Computed values

## amorphous oxide with a metal composition of In:Ga:Zn = 3:1:1, O atom (bonded to 3 In and 1 Ga; 3.48 Å from the defect) at an O vacancy (charge 0; the missing O was bonded to 4 In; nearest metals In at 1.8 Å, In at 2.1 Å, In at 2.4 Å, In at 2.6 Å and In at 3.8 Å)
r2SCAN results
remark: not checked against measurements; a learned potential made the glass; with the core hole its sign may differ
initial-state O 1s core-level binding energy shift relative to the O average in the defect-free film: 0.59 eV
initial-state oxygen 1s core-electron binding energy minus that of the same atom without the defect: 0.04 eV

## amorphous In-Ga-Zn oxide (In:Ga:Zn = 3:2:1), O atom (bonded to 2 In and 1 Ga; 3.44 Å from the defect) at an O vacancy (charge 0; the missing O was bonded to 1 In, 1 Ga and 1 Zn; nearest metals In at 1.8 Å, Ga at 2.5 Å, Zn at 2.6 Å, Zn at 2.7 Å and In at 3.3 Å)
r2SCAN results
remark: not checked against measurements; a learned potential made the glass; it may ionize in a larger cell; with the core hole its sign may differ
initial-state O 1s core-level binding energy shift relative to the O average in the defect-free film: 0.07 eV
initial-state oxygen 1s core-electron binding energy minus that of the same atom without the defect: 0.05 eV

## amorphous In-Ga-Zn oxide (In:Ga:Zn = 1:3:2), O atom (bonded to 2 Ga and 1 Zn; 2.79 Å from the defect) at an O vacancy (charge +2; the missing O was bonded to 2 Ga and 1 Zn; nearest metals Ga at 2.0 Å, Zn at 2.2 Å, Ga at 2.2 Å, Ga at 2.9 Å and Ga at 2.9 Å)
r2SCAN results
remark: not checked against measurements; a learned potential made the glass; without the cell's charged background, about 0.2 eV higher per unit of positive charge; with the core hole its sign may differ
initial-state O 1s core-level binding energy shift relative to the O average in the defect-free film: 0.36 eV
initial-state oxygen 1s core-electron binding energy minus that of the same atom without the defect: 0.38 eV

## amorphous oxide with a metal composition of In:Ga:Zn = 10:1:1, O atom (bonded to 3 In and 1 Zn; 3.22 Å from the defect) at interstitial H (charge -1; as a hydroxyl; nearest metals Zn at 2.5 Å, In at 2.6 Å, In at 2.8 Å, In at 2.9 Å and In at 3.3 Å)
r2SCAN results
remark: not checked against measurements; a learned potential made the glass; it may ionize in a larger cell; metals trap two of the electrons, and in HSE06 such forms are almost never as stable as charge +1; without the cell's charged background, about 0.2 eV higher per unit of positive charge; with the core hole its sign may differ
initial-state O 1s core-level binding energy shift relative to the O average in the defect-free film: 0.13 eV
initial-state oxygen 1s core-electron binding energy minus that of the same atom without the defect: 0.03 eV

## a-InZnO (In:Zn = 1:1), O atom (bonded to 2 In and 2 Zn; 3.79 Å from the defect) at an O vacancy with one H 3.4 Å away (charge -1; as H on metal; the missing O was bonded to 3 In and 1 Zn; the metals nearest to the vacant site are Zn at 1.6 Å, In at 1.9 Å, In at 1.9 Å, In at 2.8 Å and In at 3.4 Å)
r2SCAN results
remark: not checked against measurements; a learned potential made the glass; it may ionize in a larger cell; metals trap two of the electrons, and in HSE06 such forms are almost never as stable as charge +1; without the cell's charged background, about 0.2 eV higher per unit of positive charge; with the core hole its sign may differ
initial-state O 1s core-level binding energy shift relative to the O average in the defect-free film: -0.39 eV
initial-state oxygen 1s core-electron binding energy minus that of the same atom without the defect: 0.01 eV

## a-GaZnO (Ga:Zn = 5:1), O atom (bonded to 3 Ga and 1 Zn; to 3 Ga without the defect; 3.50 Å from the defect) at an O vacancy holding one H (charge +1; as H on metal; the missing O was bonded to 3 Ga; nearest metals Ga at 1.6 Å, Ga at 2.0 Å, Ga at 3.0 Å, Ga at 3.1 Å and Zn at 3.3 Å)
r2SCAN results
remark: not checked against measurements; a learned potential made the glass; includes a lasting rearrangement of the glass; without the cell's charged background, about 0.2 eV higher per unit of positive charge; with the core hole its sign may differ
initial-state O 1s core-level binding energy shift relative to the O average in the defect-free film: 0.46 eV
initial-state oxygen 1s core-electron binding energy minus that of the same atom without the defect: 0.23 eV

## a-GaZnO (Ga:Zn = 1:2), O atom (bonded to 3 Ga; 3.01 Å from the defect) at an O vacancy (charge +2; the missing O was bonded to 2 Ga and 2 Zn; nearest metals Zn at 2.1 Å, Ga at 2.5 Å, Ga at 2.6 Å, Ga at 2.6 Å and Zn at 2.7 Å)
r2SCAN results
remark: not checked against measurements; a learned potential made the glass; without the cell's charged background, about 0.2 eV higher per unit of positive charge; with the core hole its sign may differ
initial-state O 1s core-level binding energy shift relative to the O average in the defect-free film: 0.09 eV
initial-state oxygen 1s core-electron binding energy minus that of the same atom without the defect: 0.00 eV

## amorphous oxide with a metal composition of In:Ga:Zn = 1:3:6, O atom (bonded to 1 Ga and 3 Zn; 3.25 Å from the defect) at interstitial H (charge -1; as H on metal; nearest metals Zn at 1.7 Å, Zn at 1.7 Å, Zn at 3.1 Å, Zn at 3.1 Å and Zn at 3.3 Å)
r2SCAN results
remark: not checked against measurements; a learned potential made the glass; usually not the lowest form at this charge; without the cell's charged background, about 0.2 eV higher per unit of positive charge; with the core hole its sign may differ
initial-state O 1s core-level binding energy shift relative to the O average in the defect-free film: -0.57 eV
initial-state oxygen 1s core-electron binding energy minus that of the same atom without the defect: -0.07 eV